DFT results

InGaZnO4 [P2/m], Ga on Zn's site next to a vacancy of In, Ga and Zn ordered in rows, charge -2, on the In site with 6 O at 2.15 to 2.21 Å, atom: O with 1 Ga at 1.82 Å and 2 In at 2.11 Å, 1.8 Å from the defect
functional: r²SCAN ΔSCF
remark: such values missed their lab check
O 1s core-level shift relative to the same site in the perfect crystal: -0.89 eV
O 1s XPS chemical shift vs. the mean of all oxygen sites in the defect-free crystal: -1.12 eV
initial-state O 1s binding-energy shift with respect to the corresponding site in the pristine crystal: -1.13 eV
final-state contribution to the O 1s core-level shift relative to the same site in the perfect crystal: 0.24 eV

α-quartz SiO2 [P3221], Ga on Si's site next to interstitial H, charge 0, atom: O with 1 H at 0.98 Å, 1 Si at 1.68 Å and 1 Ga at 1.99 Å, 1.0 Å from the defect
functional: PBEsol ΔSCF on r²SCAN geometries
remark: such values missed their lab check
O 1s core-level shift (CLS) referenced to the ideal bulk crystal: 1.65 eV